Relaxed structures from a DFT study of Co on Si's site at the 90° Shockley partial in Si (Fd-3m)

They can include metastable forms and reference structures, such as a clean host or a free molecule. Learned potentials proposed many of the starting structures, and made any amorphous part.

The defect in the dipole's cell (CoSi575, net moment 1 μB), relaxed in r2SCAN:
576
Lattice="18.8602 -18.9094 0.0129 21.0645 18.9094 -0.0214 0 0 15.3992" pbc="T T T"
Si 19.639 -16.149 0.028
Si 21.828 -15.346 0.025
Si 15.064 -13.005 0.022
Si 21.739 -12.988 0.016
Si 17.286 -12.207 0.021
Si 23.925 -12.156 0.011
Si 10.55 -9.87 0.02
Si 17.26 -9.84 0.015
Si 23.904 -9.812 0.004
Si 19.486 -9.053 0.01
Si 19.52 -6.691 0.008
Si 8.258 -5.886 0.014
Si 15.07 -5.896 0.005
Si 21.749 -5.901 0.002
Si 28.356 -5.905 -0.001
Si 34.779 -3.608 0.013
Si 8.184 -3.512 0.002
Si 15.17 -3.529 0.002
Si 21.859 -3.541 0.001
Si 3.676 -2.759 0.027
Si 17.445 -2.754 0
Si 30.596 -2.64 0.045
Si 17.745 -0.405 0.009
Si 36.631 -0.419 0.026
Si 34.368 0.341 0.017
Si 1.076 0.397 0.045
Si 20.264 2.748 0.001
Si 33.997 2.699 0.031
Si 7.34 2.791 0.003
Si 13.745 2.897 0.013
Si 29.347 3.401 0.047
Si 22.516 3.541 0.001
Si 36.212 3.538 0.015
Si 15.954 3.61 0.003
Si 29.371 5.807 0.025
Si 16.014 5.946 0.005
Si 22.62 5.9 0.001
Si 31.611 6.636 0.007
Si 18.225 6.713 0
Si 24.865 6.672 0.005
Si 24.894 9.04 0.004
Si 18.245 9.06 0.005
Si 13.841 9.84 0.02
Si 20.454 9.85 0
Si 27.13 9.82 0.017
Si 13.811 12.178 0.05
Si 20.418 12.206 0.002
Si 27.103 12.198 0.005
Si 16.004 12.962 0.004
Si 22.628 12.993 0.001
Si 22.532 15.352 0.003
Si 18.083 16.135 0.01
Si 3.343 -0.4 0.09
Si 7.629 0.428 0.076
Si 13.35 0.614 0.261
Co 31.28 -0.498 0.634
Si 11.136 0.617 1.254
Si 11.72 -3.425 1.807
Si 27.772 -0.468 1.85
Si 23.341 0.385 1.849
Si 10.578 2.869 1.759
Si 18.422 -12.988 1.943
Si 25.025 -12.956 1.921
Si 13.904 -12.248 1.947
Si 20.63 -12.197 1.938
Si 13.897 -9.858 1.934
Si 20.599 -9.84 1.932
Si 27.189 -9.81 1.899
Si 16.135 -9.059 1.941
Si 29.406 -9.08 1.916
Si 9.432 -9.046 1.946
Si 22.808 -9.04 1.93
Si 29.399 -6.755 1.915
Si 16.169 -6.683 1.941
Si 22.84 -6.69 1.924
Si 9.435 -6.64 1.933
Si 18.416 -5.904 1.934
Si 25.058 -5.908 1.914
Si 11.687 -5.825 1.871
Si 25.158 -3.558 1.909
Si 18.523 -3.541 1.935
Si 27.384 -2.799 1.93
Si 14.058 -2.7 1.906
Si 20.776 -2.75 1.921
Si 33.237 -0.555 1.903
Si 21.062 -0.4 1.905
Si 37.695 0.404 1.935
Si 23.63 2.736 1.911
Si 4.075 2.762 1.939
Si 16.968 2.759 1.931
Si 32.757 3.405 1.948
Si 19.196 3.547 1.927
Si 25.926 3.479 1.908
Si 6.226 3.61 1.907
Si 12.712 3.733 1.918
Si 32.731 5.812 1.933
Si 19.297 5.903 1.925
Si 25.994 5.857 1.917
Si 12.734 6.04 1.925
Si 14.947 6.748 1.929
Si 21.523 6.696 1.924
Si 8.343 6.774 1.858
Si 28.27 9.018 1.939
Si 14.948 9.077 1.938
Si 21.555 9.057 1.926
Si 23.781 9.843 1.926
Si 17.149 9.853 1.928
Si 17.111 12.197 1.93
Si 23.754 12.208 1.928
Si 19.304 12.991 1.928
Si 25.978 13.005 1.93
Si 19.203 15.341 1.927
Si 21.39 16.143 1.925
Si 21.07 18.502 1.936
Si 16.319 -16.145 1.954
Si 18.521 -15.345 1.953
Si 31.565 -5.922 1.976
Si 31.527 -3.557 2.018
Si 4.831 -3.537 1.955
Si 33.728 -2.843 1.967
Si 7.055 -2.707 1.96
Si 14.531 -0.372 2.006
Si 4.475 0.414 2.009
Si 16.75 0.404 1.955
Si 30.457 2.586 1.994
Si 28.257 6.614 1.958
Si 6.789 -0.34 2.111
Si 30.047 0.214 2.366
Si 11.233 -0.341 3.463
Si 26.598 0.347 3.724
Si 9.468 3.686 3.694
Si 26.09 -9.067 3.833
Si 26.096 -6.74 3.841
Si 12.793 -6.631 3.827
Si 28.311 -6.037 3.845
Si 21.752 -5.901 3.847
Si 21.861 -3.546 3.839
Si 24.093 -2.758 3.829
Si 10.658 -2.649 3.755
Si 24.353 -0.409 3.79
Si 36.604 -0.409 3.834
Si 34.321 0.372 3.78
Si 20.276 2.749 3.847
Si 13.685 2.785 3.823
Si 22.529 3.538 3.835
Si 22.631 5.902 3.842
Si 9.45 6.012 3.76
Si 18.207 6.691 3.848
Si 24.879 6.677 3.838
Si 11.642 6.78 3.845
Si 18.235 9.042 3.848
Si 11.636 9.102 3.847
Si 24.911 9.054 3.845
Si 27.146 12.247 3.849
Si 22.515 15.341 3.849
Si 19.644 -16.146 3.878
Si 21.831 -15.342 3.875
Si 15.073 -13.001 3.868
Si 21.734 -12.991 3.864
Si 17.295 -12.207 3.868
Si 23.926 -12.193 3.856
Si 10.548 -9.872 3.869
Si 17.267 -9.843 3.861
Si 23.891 -9.85 3.851
Si 19.492 -9.056 3.857
Si 12.777 -9.032 3.851
Si 19.527 -6.696 3.853
Si 15.055 -5.869 3.863
Si 8.322 -5.806 3.867
Si 28.337 -3.731 3.852
Si 34.81 -3.607 3.892
Si 15.129 -3.491 3.867
Si 8.309 -3.39 3.858
Si 3.652 -2.768 3.87
Si 17.424 -2.74 3.861
Si 3.328 -0.407 3.878
Si 17.728 -0.391 3.914
Si 1.094 0.403 3.859
Si 13.431 0.427 3.898
Si 20.003 0.397 3.86
Si 27.013 2.68 3.858
Si 34.003 2.727 3.859
Si 7.294 2.894 3.858
Si 36.223 3.546 3.854
Si 15.902 3.558 3.851
Si 29.373 5.787 3.9
Si 15.991 5.911 3.851
Si 31.612 6.633 3.862
Si 20.444 9.839 3.851
Si 13.844 9.853 3.855
Si 27.152 9.853 3.854
Si 13.82 12.188 3.869
Si 20.41 12.195 3.851
Si 16.015 12.963 3.864
Si 22.618 12.984 3.85
Si 18.104 16.148 3.853
Si 30.465 -2.855 4.016
Si 29.358 3.367 3.95
Si 7.7 0.603 4.127
Si 29.925 -0.62 4.604
Si 9.905 0.608 5.126
Si 27.699 -0.614 5.531
Si 10.445 2.853 5.626
Si 11.709 -3.434 5.74
Si 23.332 0.398 5.738
Si 37.716 0.401 5.75
Si 12.658 3.587 5.75
Si 8.356 6.748 5.711
Si 16.305 -16.15 5.805
Si 18.512 -15.354 5.804
Si 18.416 -12.995 5.797
Si 25.022 -12.945 5.795
Si 13.944 -12.203 5.793
Si 20.624 -12.206 5.792
Si 20.589 -9.85 5.786
Si 13.917 -9.828 5.776
Si 27.194 -9.828 5.754
Si 22.797 -9.059 5.776
Si 29.4 -9.064 5.786
Si 9.429 -9.05 5.793
Si 16.152 -9.045 5.784
Si 16.183 -6.678 5.777
Si 22.818 -6.712 5.775
Si 29.399 -6.742 5.791
Si 9.433 -6.648 5.789
Si 31.603 -5.996 5.83
Si 18.428 -5.902 5.776
Si 25.029 -5.943 5.766
Si 11.68 -5.832 5.766
Si 4.816 -3.554 5.786
Si 25.092 -3.608 5.766
Si 18.537 -3.543 5.772
Si 27.301 -2.897 5.756
Si 33.712 -2.791 5.8
Si 7.025 -2.71 5.775
Si 14.018 -2.694 5.816
Si 20.79 -2.749 5.766
Si 21.084 -0.4 5.77
Si 33.445 -0.426 5.774
Si 4.312 0.406 5.831
Si 16.592 0.41 5.838
Si 23.612 2.749 5.765
Si 4.077 2.771 5.788
Si 16.955 2.753 5.778
Si 19.191 3.54 5.769
Si 25.889 3.515 5.761
Si 32.864 3.516 5.807
Si 6.234 3.629 5.802
Si 12.702 5.933 5.754
Si 19.295 5.899 5.771
Si 25.978 5.883 5.77
Si 32.787 5.886 5.787
Si 28.237 6.643 5.796
Si 14.911 6.71 5.771
Si 21.524 6.687 5.768
Si 21.554 9.048 5.772
Si 28.262 9.035 5.781
Si 14.929 9.054 5.778
Si 17.142 9.819 5.774
Si 23.781 9.831 5.771
Si 17.116 12.16 5.774
Si 23.749 12.197 5.771
Si 19.303 12.987 5.776
Si 25.971 12.989 5.773
Si 19.213 15.344 5.777
Si 21.402 16.145 5.778
Si 21.113 18.51 5.769
Si 31.585 -3.676 5.88
Si 6.522 -0.375 5.887
Si 14.269 -0.332 5.943
Si 30.646 2.672 5.893
Si 31.264 0.375 6.21
Si 9.81 -0.373 7.313
Si 26.757 0.334 7.524
Si 10.406 -2.682 7.598
Si 24.444 -0.41 7.626
Si 9.463 3.675 7.586
Si 9.441 5.997 7.637
Si 19.641 -16.15 7.731
Si 21.828 -15.348 7.726
Si 15.072 -12.995 7.724
Si 21.738 -12.991 7.717
Si 17.294 -12.201 7.723
Si 23.922 -12.162 7.712
Si 10.549 -9.865 7.722
Si 17.263 -9.836 7.715
Si 23.898 -9.82 7.705
Si 12.785 -9.052 7.702
Si 19.488 -9.051 7.711
Si 26.105 -9.039 7.679
Si 12.815 -6.666 7.677
Si 19.519 -6.69 7.708
Si 26.127 -6.7 7.69
Si 8.258 -5.886 7.714
Si 15.071 -5.894 7.705
Si 21.747 -5.901 7.701
Si 28.34 -5.934 7.71
Si 28.386 -3.589 7.715
Si 34.811 -3.635 7.697
Si 8.182 -3.512 7.703
Si 15.171 -3.528 7.701
Si 21.852 -3.542 7.698
Si 3.678 -2.761 7.728
Si 17.446 -2.753 7.697
Si 24.086 -2.753 7.686
Si 17.747 -0.403 7.702
Si 36.729 -0.411 7.699
Si 19.99 0.398 7.677
Si 34.521 0.37 7.669
Si 20.264 2.749 7.696
Si 27.024 2.692 7.659
Si 34.019 2.707 7.735
Si 7.338 2.789 7.703
Si 13.745 2.897 7.711
Si 29.332 3.432 7.739
Si 22.516 3.54 7.692
Si 15.953 3.613 7.699
Si 36.227 3.55 7.721
Si 29.362 5.826 7.718
Si 22.62 5.9 7.697
Si 16.012 5.951 7.698
Si 31.609 6.644 7.708
Si 11.645 6.739 7.676
Si 18.226 6.711 7.698
Si 24.865 6.672 7.698
Si 24.893 9.04 7.701
Si 11.643 9.061 7.681
Si 18.246 9.057 7.702
Si 13.849 9.824 7.714
Si 20.455 9.848 7.698
Si 27.13 9.817 7.711
Si 13.828 12.154 7.742
Si 20.419 12.204 7.7
Si 27.103 12.196 7.703
Si 16.021 12.94 7.693
Si 22.629 12.992 7.7
Si 22.534 15.351 7.703
Si 18.106 16.133 7.703
Si 30.599 -2.855 7.835
Si 3.348 -0.401 7.795
Si 1.084 0.396 7.756
Si 7.624 0.426 7.777
Si 13.352 0.614 7.959
Si 31.15 -0.621 8.369
Si 11.137 0.616 8.954
Si 33.332 -0.613 9.416
Si 11.72 -3.424 9.507
Si 23.31 0.391 9.549
Si 10.579 2.868 9.458
Si 18.421 -12.99 9.646
Si 25.022 -12.962 9.622
Si 13.895 -12.257 9.646
Si 20.628 -12.199 9.64
Si 13.892 -9.864 9.634
Si 20.596 -9.843 9.633
Si 27.185 -9.823 9.6
Si 16.132 -9.063 9.642
Si 29.403 -9.101 9.616
Si 9.43 -9.044 9.648
Si 22.804 -9.043 9.63
Si 29.398 -6.783 9.619
Si 16.166 -6.686 9.641
Si 22.832 -6.693 9.625
Si 9.434 -6.639 9.634
Si 18.413 -5.906 9.634
Si 25.047 -5.911 9.614
Si 11.687 -5.824 9.572
Si 25.136 -3.56 9.613
Si 18.518 -3.542 9.634
Si 33.748 -2.904 9.639
Si 20.769 -2.751 9.62
Si 27.351 -2.789 9.637
Si 14.06 -2.699 9.606
Si 21.043 -0.399 9.603
Si 27.594 -0.431 9.556
Si 23.619 2.74 9.609
Si 4.073 2.758 9.641
Si 16.969 2.762 9.629
Si 32.729 3.381 9.644
Si 19.198 3.547 9.627
Si 25.91 3.491 9.604
Si 6.225 3.605 9.608
Si 12.713 3.731 9.617
Si 32.719 5.797 9.63
Si 19.298 5.903 9.625
Si 25.987 5.866 9.616
Si 12.735 6.038 9.625
Si 14.949 6.742 9.629
Si 21.524 6.695 9.624
Si 8.34 6.764 9.558
Si 28.267 9.023 9.639
Si 14.952 9.07 9.639
Si 21.554 9.055 9.627
Si 17.153 9.847 9.628
Si 23.781 9.841 9.626
Si 17.117 12.188 9.631
Si 23.752 12.207 9.629
Si 19.308 12.988 9.628
Si 25.978 13.002 9.63
Si 19.209 15.338 9.628
Si 21.394 16.141 9.627
Si 21.073 18.5 9.65
Si 16.321 -16.149 9.66
Si 18.522 -15.347 9.656
Si 31.592 -6.024 9.702
Si 4.83 -3.539 9.657
Si 7.054 -2.708 9.662
Si 14.536 -0.37 9.705
Si 4.47 0.411 9.718
Si 16.756 0.405 9.653
Si 37.699 0.4 9.653
Si 30.378 2.647 9.724
Si 28.25 6.622 9.659
Si 31.577 -3.705 9.756
Si 6.786 -0.342 9.815
Si 29.786 0.345 9.97
Si 11.236 -0.341 11.162
Si 34.221 0.323 11.445
Si 26.499 0.372 11.448
Si 9.468 3.683 11.394
Si 26.085 -9.074 11.531
Si 26.087 -6.748 11.538
Si 12.792 -6.634 11.527
Si 28.301 -6.049 11.536
Si 21.743 -5.906 11.548
Si 28.323 -3.745 11.538
Si 21.846 -3.55 11.541
Si 24.071 -2.759 11.532
Si 10.659 -2.648 11.455
Si 24.287 -0.405 11.507
Si 36.54 -0.422 11.521
Si 33.974 2.691 11.548
Si 13.687 2.785 11.524
Si 22.528 3.538 11.54
Si 22.63 5.902 11.545
Si 9.45 6.008 11.46
Si 24.878 6.677 11.543
Si 11.642 6.773 11.546
Si 11.637 9.093 11.55
Si 24.91 9.054 11.547
Si 19.642 -16.15 11.582
Si 21.828 -15.346 11.577
Si 15.059 -13.018 11.567
Si 21.731 -12.995 11.565
Si 17.283 -12.218 11.568
Si 23.923 -12.197 11.557
Si 10.546 -9.877 11.568
Si 17.26 -9.852 11.561
Si 23.887 -9.855 11.551
Si 19.485 -9.062 11.558
Si 12.774 -9.035 11.551
Si 19.519 -6.702 11.553
Si 15.054 -5.87 11.564
Si 8.321 -5.806 11.568
Si 34.815 -3.618 11.588
Si 15.129 -3.492 11.568
Si 8.309 -3.39 11.558
Si 3.649 -2.77 11.574
Si 17.423 -2.74 11.562
Si 3.319 -0.409 11.589
Si 17.729 -0.39 11.617
Si 1.079 0.398 11.579
Si 13.435 0.427 11.598
Si 20.004 0.397 11.569
Si 20.276 2.749 11.55
Si 26.979 2.696 11.562
Si 7.295 2.891 11.559
Si 36.199 3.524 11.551
Si 15.904 3.557 11.552
Si 29.354 5.807 11.615
Si 15.993 5.91 11.555
Si 31.603 6.625 11.562
Si 18.208 6.692 11.551
Si 18.234 9.043 11.553
Si 13.854 9.821 11.571
Si 20.444 9.838 11.553
Si 27.151 9.852 11.558
Si 13.837 12.144 11.6
Si 20.408 12.195 11.556
Si 27.146 12.246 11.551
Si 16.018 12.953 11.564
Si 22.616 12.983 11.553
Si 22.512 15.341 11.554
Si 18.102 16.145 11.551
Si 30.459 -2.892 11.673
Si 29.314 3.405 11.677
Si 7.703 0.601 11.828
Si 29.877 -0.644 12.129
Si 9.908 0.607 12.825
Si 27.688 -0.62 13.176
Si 10.446 2.852 13.327
Si 11.71 -3.434 13.44
Si 27.29 -2.898 13.438
Si 8.355 6.748 13.41
Si 16.289 -16.16 13.502
Si 18.5 -15.362 13.503
Si 18.408 -13.002 13.496
Si 25.022 -12.945 13.495
Si 13.925 -12.226 13.49
Si 20.618 -12.211 13.491
Si 20.585 -9.855 13.485
Si 13.907 -9.844 13.474
Si 27.193 -9.828 13.452
Si 9.429 -9.052 13.494
Si 16.144 -9.055 13.483
Si 22.793 -9.061 13.476
Si 29.398 -9.066 13.484
Si 16.178 -6.685 13.478
Si 22.815 -6.715 13.474
Si 29.394 -6.744 13.484
Si 9.433 -6.649 13.489
Si 31.592 -5.993 13.529
Si 18.424 -5.907 13.477
Si 25.024 -5.944 13.462
Si 11.68 -5.833 13.465
Si 4.816 -3.555 13.487
Si 25.084 -3.61 13.46
Si 18.534 -3.547 13.474
Si 20.786 -2.751 13.472
Si 33.692 -2.811 13.486
Si 7.025 -2.711 13.475
Si 14.019 -2.694 13.516
Si 33.341 -0.468 13.476
Si 21.079 -0.402 13.487
Si 4.316 0.406 13.532
Si 16.593 0.41 13.541
Si 23.324 0.398 13.471
Si 37.637 0.384 13.462
Si 23.607 2.749 13.476
Si 4.078 2.771 13.489
Si 16.956 2.753 13.48
Si 19.192 3.54 13.472
Si 25.883 3.516 13.479
Si 32.824 3.464 13.499
Si 6.235 3.629 13.502
Si 12.659 3.586 13.451
Si 12.703 5.932 13.458
Si 19.296 5.9 13.474
Si 25.977 5.884 13.479
Si 32.765 5.85 13.482
Si 28.234 6.649 13.513
Si 14.914 6.703 13.48
Si 21.524 6.687 13.471
Si 14.932 9.044 13.496
Si 21.554 9.048 13.474
Si 28.26 9.038 13.49
Si 17.139 9.826 13.48
Si 23.781 9.83 13.474
Si 17.109 12.17 13.486
Si 23.749 12.196 13.473
Si 19.297 12.99 13.48
Si 25.971 12.989 13.475
Si 19.202 15.348 13.483
Si 21.392 16.146 13.482
Si 21.064 18.506 13.479
Si 31.555 -3.667 13.569
Si 6.525 -0.375 13.588
Si 14.269 -0.332 13.644
Si 30.597 2.601 13.588
Si 31.109 0.229 13.859
Si 9.813 -0.373 15.011
Si 26.84 0.308 15.233
Si 10.407 -2.682 15.298
Si 24.494 -0.415 15.335
Si 9.464 3.677 15.286
Si 9.441 6 15.337
Si 12.784 -9.055 15.401
Si 26.113 -9.025 15.376
Si 12.814 -6.668 15.376
Si 26.14 -6.68 15.384
Si 28.424 -3.546 15.386
Si 24.097 -2.753 15.388
Si 19.987 0.398 15.389
Si 27.039 2.674 15.364
Si 11.645 6.744 15.377
Si 11.641 9.067 15.383
